Calculated properties

crystal, space group, case, functional, result
CoRuSi, P4/nmm, -, vdW-DF-C09, D(E) averaged from about 0.2 eV below to about 0.2 eV above EF 1.357 states/eV per atom; highest spin moment of any atom 0.001 μB
Ti2PdCuGa4, Amm2, on the lattice of Ti2PdAuGa4, MGGAC, D(E) averaged from about 0.2 eV below to about 0.2 eV above EF 0.612 states/eV per atom
LiTiPb2O6, R3, -, HSE06, D(E) averaged from about 0.2 eV below to about 0.2 eV above EF 0.183 states/eV per atom
TiSe2, P63mc, -1.6% biaxial strain in the (0001) plane, N12, D(E) averaged from about 0.2 eV below to about 0.2 eV above EF 0.351 states/eV per atom
VGe2, P6222, -, HSE06, D(E) averaged from about 0.2 eV below to about 0.2 eV above EF 0.434 states/eV per atom; total energy with respect to the MoSi₂ structure type -51.52 meV atom⁻¹
C₂Cr₃N₂Nb, C2/m, -, PBEsol, D(E) averaged from about 0.2 eV below to about 0.2 eV above EF 0.328 states/eV per atom
SV, I4₁md, lattice parameters set to NbS values, r2SCAN, D(E) averaged from about 0.2 eV below to about 0.2 eV above EF 1.058 states/eV per atom; mean Fermi velocity ⟨vF⟩ 2.231 10⁵ m/s; Voigt–Reuss–Hill shear modulus 63.01 GPa; isotropic Young's modulus in the Voigt–Reuss–Hill (VRH) scheme 147.0 GPa; stiffness matrix element C11 188.4 GPa; stiffness matrix element C12 10.91 GPa
Ag₃Ba₂S₂Se₂, I4/mmm, -, LDA, D(E) averaged from about 0.2 eV below to about 0.2 eV above EF 0.252 states/eV per atom
AlB2-type B₂Mo, -, -, PBEsol, D(E) averaged from about 0.2 eV below to about 0.2 eV above EF 0.483 states/eV per atom; mean Fermi velocity ⟨vF⟩ 6.561 10⁵ m/s
Mo₃Nb₂W₄, P-3m1, -, MS-B86bl, D(E) averaged from about 0.2 eV below to about 0.2 eV above EF 0.473 states/eV per atom
cubic O₃SrTa, -, "+4.5% biaxial strain parallel to (110), zero out-of-plane strain", AM05, D(E) averaged from about 0.2 eV below to about 0.2 eV above EF 0.257 states/eV per atom; energy relative to the unstrained structure 62.56 meV atom⁻¹; mean biaxial stress (tension positive) 15.75 GPa
SiW, P2₁3, -, revTPSS, D(E) averaged from about 0.2 eV below to about 0.2 eV above EF 0.573 states/eV per atom